Calculated properties

[LAK] trigonal WHf3Se2Te6 (P3m1, #156): N(E) within ~0.4 eV of E_F = 0.338 states/eV per atom
[PBEsol] orthorhombic Pd2Si (palladium silicide) (Pnma, #62): N(E) within ~0.4 eV of E_F = 0.196 states/eV per atom
[PBEsol] tetragonal La3In4Ge (I4/mcm, #140): N(E) within ~0.4 eV of E_F = 0.629 states/eV per atom
[PBE] orthorhombic In (indium) (Pmmn, #59), at 1 GPa: N(E) within ~0.4 eV of E_F = 0.450 states/eV per atom, enthalpy with the Pm-3m phase taken as zero = -109.6 meV atom⁻¹
[PBEsol] trigonal BiAlPAs (P3m1, #156): N(E) within ~0.4 eV of E_F = 0.286 states/eV per atom
[LDA] Ni3O2F4 (Pmn21) (remark: not the ground state): N(E) within ~0.4 eV of E_F = 0.725 states/eV per atom, degree of spin polarisation around E_F = -17.48 %, maximum local spin moment = 0.990 μ_B
[revPBE] trigonal HfZrVN3 (P-3m1, #164): N(E) within ~0.4 eV of E_F = 0.508 states/eV per atom, degree of spin polarisation around E_F = 21.38 %, maximum local spin moment = 0.761 μ_B
[WC] hexagonal WS3 (tungsten trisulfide) (P6/mmm, #191): N(E) within ~0.4 eV of E_F = 0.548 states/eV per atom
[PBEsol] monoclinic Ta3WC4 (C2/c, #15), +0.8% uniaxial strain along [100]: N(E) within ~0.4 eV of E_F = 0.320 states/eV per atom
[r²SCAN] trigonal ZrNb5CN5 (P3m1, #156), at 8 GPa: N(E) within ~0.4 eV of E_F = 0.393 states/eV per atom
[LDA] ZnSb2 (Pa-3): N(E) within ~0.4 eV of E_F = 0.495 states/eV per atom
[PBEsol] tetragonal Fe2PtNi (P4mm, #99): N(E) within ~0.4 eV of E_F = 0.836 states/eV per atom, degree of spin polarisation around E_F = -44.45 %, maximum local spin moment = 2.757 μ_B